First-principles data

We ran SG4 on the neutral niobium self-interstitial (Nbᵢ) in trigonal NbTi₂Si₂C₅ in P3m1, trigonal (30-atom supercell, elemental reference states) (remark: doubtful: it includes the strain energy of another functional's geometry) and found that its defect formation enthalpy ΔHf is -2.32 eV.
We ran PBEsol on a neutral magnesium vacancy defect (VMg) (6-fold site) in orthorhombic magnesium zinc tin oxide (Mg₃ZnSn₂O₈) in Imm2, orthorhombic (28-atom supercell, elemental reference states) and found that its defect formation enthalpy ΔHf is 8.59 eV.
When neutral antisite mercury on the cadmium sublattice (HgCd) in monoclinic cadmium mercury telluride (CdHgTe₂) in P2₁/c, monoclinic (32-atom supercell, elemental reference states) is calculated with r2SCAN+D3(BJ), the defect formation enthalpy ΔHf is 0.67 eV.
When neutral antisite tantalum on the tungsten sublattice (TaW) (8-fold site) in tetragonal Ta-W-Mo compound TaW₂Mo₄ in I4mm, tetragonal (35-atom supercell, elemental reference states) is calculated with r2SCAN+SOC, the defect formation enthalpy ΔHf is -0.55 eV.
We ran PBEsol on neutral boron at an interstitial site (Bᵢ) in tetragonal Hf-Cu-Ga compound Hf₄CuGa in P4/mcc, tetragonal (24-atom supercell, elemental reference states) and found that its defect formation enthalpy ΔHf is 0.07 eV.
When neutral antisite aluminum on the titanium sublattice (AlTi) (site 1 of 2) in hexagonal Ti₄AlGeC₂ in P6̄m2, hexagonal (32-atom supercell, elemental reference states) is calculated with MACE-MPA-0 (machine-learned potential), the defect formation enthalpy ΔHf is 1.70 eV.
We ran r2SCAN on neutral antisite carbon on the nitrogen sublattice (CN) in trigonal TiHf₂C₂N in P3m1, trigonal (24-atom supercell, elemental reference states) and found that its defect formation enthalpy ΔHf is 1.76 eV.
We ran r2SCAN on neutral antisite arsenic on the gallium sublattice (AsGa) (site 3 of 4) in monoclinic Ga₂Al₂N₃As in Cm, monoclinic (32-atom supercell, elemental reference states) and found that its defect formation enthalpy ΔHf is 2.47 eV.
When a neutral antimony vacancy defect (VSb) (3-fold site) in rhombohedral Sb₄Se₃ in R3̄m, rhombohedral (in the antimony-rich limit, using a cell of 28 atoms) is calculated with r2SCAN+rVV10 (remark: doubtful: it includes the strain energy of another functional's geometry), the defect formation enthalpy ΔHf is 1.76 eV.
When the neutral scandium self-interstitial (Scᵢ) in orthorhombic cesium scandium uranium selenide (CsScUSe₅) in Cmcm, orthorhombic (32-atom supercell, elemental reference states) is calculated with vdW-DF-cx (remark: doubtful: it includes the strain energy of another functional's geometry), the defect formation enthalpy ΔHf is -0.49 eV.
When neutral antisite ruthenium on the lithium sublattice (RuLi) in monoclinic lithium calcium ruthenium oxide (LiCa₂RuO₆) in P2₁/c, monoclinic (40-atom supercell, elemental reference states) is calculated with PBEsol (remark: doubtful), the defect formation enthalpy ΔHf is -0.33 eV.
We ran PET-OMat-S (machine-learned potential) on a neutral Ni vacancy in SrNi2Si in Pmmn (32-atom cell, from the pure elements) and found that its defect formation enthalpy ΔHf is 1.04 eV.
We ran PET-OMat-S (machine-learned potential) on neutral hydrogen at an interstitial site (Hᵢ) in triclinic manganese rhodium selenide (Mn₂RhSe₄) in P1, triclinic (35-atom supercell, elemental reference states) and found that its defect formation enthalpy ΔHf is 0.76 eV.
We ran BEEF-vdW on neutral antisite sulfur on the molybdenum sublattice (SMo) (next to 2 Se and 4 Te) in monoclinic Mo₄SSe₄Te₃ in Cm, monoclinic (24-atom supercell, elemental reference states) (remark: doubtful: it includes the strain energy of another functional's geometry) and found that its defect formation enthalpy ΔHf is 3.59 eV.
When a neutral copper vacancy defect (VCu) (site 3 of 3) in monoclinic Ag-Cu compound AgCu₂ in C2/m, monoclinic (in the silver-rich limit, using a cell of 36 atoms) is calculated with HSE06 (remark: doubtful: it includes the strain energy of another functional's geometry), the defect formation enthalpy ΔHf is 0.74 eV.
When the neutral thallium self-interstitial (Tlᵢ) in trigonal YTlGeBr₆ in P312, trigonal (27-atom supercell, elemental reference states) is calculated with optB86b-vdW (remark: doubtful: it includes the strain energy of another functional's geometry), the defect formation enthalpy ΔHf is 1.33 eV.
When the neutral sulfur self-interstitial (Sᵢ) in tetragonal mercury indium sulfide (HgIn₂S₄) in I4₁/amd, tetragonal (28-atom supercell, elemental reference states) is calculated with r2SCAN, the defect formation enthalpy ΔHf is 1.59 eV.
When a neutral copper vacancy defect (VCu) (next to 6 Cu and 6 Zn) in triclinic Ni-Cu-Zn compound NiCu₇Zn₄ in P1̄, triclinic (24-atom supercell, elemental reference states) is calculated with r2SCAN, the defect formation enthalpy ΔHf is 0.76 eV.
When a neutral yttrium vacancy defect (VY) (4-fold site) in tetragonal Y-Ag compound Y₄Ag in I4/mmm, tetragonal (in the silver-rich limit, using a cell of 25 atoms) is calculated with MACE-MPA-0 (machine-learned potential), the defect formation enthalpy ΔHf is 1.50 eV.
When a neutral nitrogen vacancy defect (VN) (site 2 of 4) in rhombohedral Ti₄NbCN₄ in R3m, rhombohedral (40-atom supercell, elemental reference states) is calculated with PBEsol, the defect formation enthalpy ΔHf is 2.73 eV.
When a neutral selenium vacancy defect (VSe) (site 2 of 3) in monoclinic platinum selenide (Pt₂Se₃) in C2/m, monoclinic (in the selenium-rich limit, using a cell of 30 atoms) is calculated with LDA (remark: doubtful: it includes the strain energy of another functional's geometry), the defect formation enthalpy ΔHf is 2.59 eV.
When neutral hydrogen at an interstitial site (Hᵢ) in orthorhombic barium strontium aluminum oxide (BaSrAl₄O₈) in Imm2, orthorhombic (28-atom supercell, elemental reference states) is calculated with PBEsol, the defect formation enthalpy ΔHf is 2.53 eV.
When neutral antisite selenium on the platinum sublattice (SePt) (site 2 of 5) in trigonal Pt₅S₂Se₃Te₅ in P3m1, trigonal (60-atom supercell, elemental reference states) is calculated with rVV10, the defect formation enthalpy ΔHf is 1.43 eV.
We ran HSE06 on neutral oxygen at an interstitial site (Oᵢ) in orthorhombic Pt-Pd-Cu compound PtPd₁₄Cu in Amm2, orthorhombic (48-atom supercell, elemental reference states) (remark: doubtful: it includes the strain energy of another functional's geometry) and found that its defect formation enthalpy ΔHf is 1.09 eV.